| Formula | Case | Functional | Remark | Result |
|---|---|---|---|---|
| amorphous multicomponent oxide with In, Ga and Zn cations in a mole ratio of 1:3:6 | Zn atom (neighbours O at 1.92, 2.03 and 2.06 Å; H at 1.70 Å; nearest metal Zn at 3.16 Å; 1.7 Å from the defect) at an O vacancy holding one H (charge 0; as H on metal; the missing O was bonded to 4 Zn; nearest metals Zn at 2.0 Å, Zn at 2.0 Å, Zn at 2.0 Å, Zn at 2.2 Å and Zn at 3.2 Å) | LAK on r2SCAN geometries | a learned potential made the glass; it may ionize in a larger cell; this form is never the stable one in HSE06 | s-projected atomic spin population (PAW sphere) 0.007 electrons; p-orbital spin population in the atom's PAW sphere 0.009 electrons; d spin density integrated over the atom's PAW sphere 0.004 electrons |
| amorphous Si2N2O with 1.7 NH2, 3.4 OH and 3.4 NH per nm² | surface O atom (bonded to H and Si; 0.4 Å below the surface's top heavy atom) | r2SCAN+rVV10 | one small patch, and a learned potential made the glass; the surface is metastable, as it has a lower form | oxygen–hydrogen bond length 0.96 Å; oxygen–silicon bond length 1.62 Å |